DFT results

A (11-20)-oriented surface of rhombohedral ordered Cd0.5Zn0.5Se0.5Te0.5 in #160 (8.8 Å film) was studied in WC, where its ionization energy equals 5.49 eV.

Within GGA-PBE, Ge3Si in P3m1 is found to have a volume of 23.1 Å³/atom.

Within PBE+D3, a neutral O interstitial in stishovite (SiO2) in P42/mnm (48-atom cell, O-rich) (remark: doubtful: it includes the strain energy of another functional's geometry) is found to have a formation energy of 5.84 eV.

tetragonal HfGeSnSiO8 in #119 was studied in DFT-LDA (remark: doubtful: it includes the strain energy of another functional's geometry), where its energy of mixing from HfGeSi2O8 and HfGeSn2O8 in the I-4m2 structure equals -42.43 meV/atom.